* monoclinic hafnium oxide, interstitial Cu complexed with Ca replacing Hf, q = -1: r²SCAN Bader charge of one O atom 3.0 Å from the defect center (higher value of the 2 types at that distance) -1.31 e, Bader partial charge q on one oxygen atom lying 3.1 Å from the defect center -1.31 e, Bader partial charge q on one hafnium atom lying 3.2 Å from the defect center 2.60 e, q_Bader(O) averaged over 2 atoms 3.3 Å from the defect center -1.35 e, Bader partial charge q on one oxygen atom lying 3.4 Å from the defect center -1.36 e, Bader partial charge q on one hafnium atom lying 3.6 Å from the defect center 2.60 e
* zinc-blende SiGe, Ta replacing Si, an ordered alloy, charge 0, spin 1/2, about D2d symmetry: r2SCAN on HSE06 geometries net spin magnetization summed over all Ge sites 0.11 electrons, net spin magnetization summed over all Si sites 0.13 electrons, net spin magnetization summed over all Ta sites 0.76 electrons
* m-zirconia, Sc replacing Zr complexed with Nb replacing Zr, charge -1, spin 1/2, about C1 symmetry, nucleus: O with 3 Zr at 2.16 to 2.27 Å and 1 Nb at 2.17 Å, 2.17 Å from the atom with the most spin: HSE ¹⁷O isotropic hyperfine coupling constant 1.60 MHz, anisotropic ¹⁷O hyperfine coupling constant b (A∥ = a + 2b) -3.78 MHz, ¹⁷O nuclear quadrupole coupling e²Qq/h -1.13 MHz, electric field gradient asymmetry parameter 0.14, spin density integrated over the atom's Voronoi cell 0.034 electrons, Np↑ − Np↓ in the atom's PAW sphere 0.008 electrons
* Mo(110), with half a layer of O in threefold hollows (2×1), band of the symmetric C-H stretch of CH3 bonded to Si (3 modes per cell) at the reacting site after the step SiMe3(NMe2) → SiMe3* + NMe2*, 1.1 nm² cell: GGA-PBEsol (remark: not checked against measurements; the product may have lower forms) out-of-plane IR intensity per cell 3.5 km/mol